With DFT-PBEsol, we obtain for La substituting for Th in K2SrThSe4 (P2/m) (1 in 4) a substitution energy of 1.16 eV. With DFT (LDA), we obtain for the point defect Al_{In} (site 2 of 5) in In5GaP4Sb2 (Cm) (substitution level 1/15) (remark: doubtful: it includes the strain energy of another functional's geometry) a substitution energy of -0.60 eV. Calculations on a neutral Se vacancy (site 2 of 3) in Mg2Zn4Se3Te3 (Cm) (36-atom cell, from the pure elements) with DFT-r2SCAN yield an energy of formation of 3.91 eV. Calculations on LaRhSi2 (P21/m) with DFT-r2SCAN yield a density of states within about 0.4 eV of the Fermi energy of 0.549 states/eV per atom. Calculations on a (110)-oriented lanthanum dititanate surface (C2/m) (11.6 Å thick layer) with r²SCAN+rVV10 yield a surface energy per unit area of 0.96 J m-2. With optB88-vdW, we obtain for the (100) surface of TaNb2Si2 (P4/mbm) (13.4 Å film) (remark: doubtful: it includes the strain energy of another functional's geometry) a surface energy per unit area of 2.53 J m-2. Calculations on the point defect V_{Sb}⁰ in BaAu2SnSb (I-4m2) (25-atom supercell) with r²SCAN+SOC yield a density of states within about 0.4 eV of the Fermi energy of 0.440 states/eV per atom. Calculations on TiRu3RhAl3 (P4mm) with DFT-HSE06 yield a computed band gap of 0.00 eV. With TM, we obtain for a (11-20)-oriented RbMgRhCl6 surface (P312) (9.4 Å thick layer) an electron affinity of 5.50 eV. With rVV10, we obtain for an ultrathin sheet of RhGaSe3 (P21/m) (2-layer) (remark: doubtful: differences from other cells or methods may come from unequal k-meshes, smearings or other settings) an energy of cleavage of 0.40 J m-2. Calculations on Ag2AuIn (Fm-3m) with v2-sregTM yield a density of states within about 0.4 eV of the Fermi energy of 0.267 states/eV per atom. With DFT-HSE06, we obtain for the point defect S_{O} (site 5 of 7) in Ba2Ti13O22 (Cmce) (substitution level 1/44) (remark: doubtful: the cell isn't fully relaxed) a substitution energy of 4.26 eV. Calculations on the point defect Si_{Ga} (site 1 of 3) in Ga5Al2Sb7 (P1) (substitution level 1/10) with DFT-HSE06 yield a computed max. energy gap near EF of 0.878 eV and a computed energy gap between occupied and unoccupied states of 0.000 eV. Calculations on the point defect Zr_{Pd} in pyrite-type palladium pernitride (substitution level 1/16) with DFT-PBEsol yield a substitution energy of -2.49 eV. Calculations on Ti4Ta3NbC8 (P-1) with BEEF-vdW yield a density of states within about 0.4 eV of the Fermi energy of 0.308 states/eV per atom. Calculations on Bi substituting for Mn (12-fold site) in Mn4N (Pm-3m) (3.12% Bi) with DFT-r2SCAN yield a density of states within about 0.4 eV of the Fermi energy of 0.810 states/eV per atom, a DOS spin polarization near EF of 19.39 %, a M_tot per cell of 83.94 μB and a largest local magnetic moment (spin contribution) of 3.626 μB. With DFT-PBEsol, we obtain for ordered FrNa0.5Li0.5Te (P-4m2) a mean atomic volume of 37.8 A^3/atom. Calculations on an ultrathin sheet of SnPS3 (R-3) (3-layer) with rev-vdW-DF2 (remark: doubtful: two programs disagree under rev-vdW-DF2) yield a conduction-band effective mass of 1.24 m0. With DFT-HSE06, we obtain for the (110) surface of MgAg2TeSe4 (Imma) (5.6 Å film) (remark: doubtful: it includes the strain energy of another functional's geometry) a surface energy per unit area of 0.09 J m-2. Calculations on a (110)-oriented ordered Si0.5Ge0.5 surface (Fmmm) (12.7-Å-thick slab passivated with hydrogen) with DFT-PBEsol yield an electron affinity of 3.85 eV. Calculations on Hf2ZrPt2Se10 (Cm) with r²SCAN+D3(BJ) yield an orientationally averaged effective hole mass (harmonic average) of 0.594 m0 and a ΔH_mix relative to Hf3Pt2Se10 (C2/m) and Zr3Pt2Se10 (C2/m) of 0.229 meV per atom. Calculations on Ag substituting for Al in Pt3Al (I4/mcm) (1 in 8) with DFT-r2SCAN yield a density of states within about 0.4 eV of the Fermi energy of 0.633 states/eV per atom. With DFT-HSE06, we obtain for the point defect Ru_{Pd} in 1T-palladium ditelluride (substitution level 1/9) a density of states within about 0.4 eV of the Fermi energy of 0.329 states/eV per atom. Calculations on the point defect Sb_{Se} (site 2 of 2) in ordered PbS0.125Se0.75Te0.125 (Cmmm) (substitution level 1/12) with MS-PBEl (remark: doubtful) yield a M_tot per cell of 0.334 μB and a largest local magnetic moment (spin contribution) of 0.056 μB. Calculations on a sheet of Hf2SSe3 (P2/m) (1 layer) with MS-PBEl yield an electron affinity of 4.92 eV. Calculations on ordered LaSb2O4Br0.5Cl0.5 (I4/mmm) with DFT-r2SCAN yield a formation enthalpy of -2.16 eV per atom. Calculations on a neutral Ga-on-In antisite (next to 1 In and 3 S) in InGaSTe (Pm) (32-atom cell, from the pure elements) with DFT-PBEsol yield an energy of formation of -0.05 eV. Calculations on the point defect Cl_{S} (4-fold site) in Sc2MnS4 (C2/m) (substitution level 1/16) with DFT-r2SCAN yield a lattice constant a of 13.49 Å, a unit cell dimension b of 3.666 Å, a lattice parameter c of 6.417 Å, a mean distance between the dopant and its 4 nearest neighbours of 2.702 Å and a per-atom volume change ΔV/V0 of -0.250 %. Calculations on the point defect V_{In}⁰ (site 2 of 3) in In3Ga4Sb7 (P1) (28-atom supercell) with DFT-HSE06 yield a computed max. energy gap near EF of 0.208 eV and a computed energy gap between occupied and unoccupied states of 0.000 eV. Calculations on Mg8Pd2Sn3 (Cmmm) with OFR2 (remark: doubtful: it includes the strain energy of another functional's geometry) yield a formation enthalpy of -0.27 eV per atom. Calculations on the point defect V_{Al}⁰ (site 1 of 4) in AgAl7 (P4/mmm) (32-atom supercell) with r²SCAN+SOC yield a density of states within about 0.4 eV of the Fermi energy of 0.363 states/eV per atom. With DFT-PBEsol, we obtain for the point defect Rh_{Co} (next to 6 Co, 3 Ni and 3 Pd) in Co2Pd2Ni3 (R3m) (dopant: Rh, 25%) a DOS spin polarization near EF of -50.48 %, a M_tot per cell of 10.54 μB and a largest local magnetic moment (spin contribution) of 1.868 μB.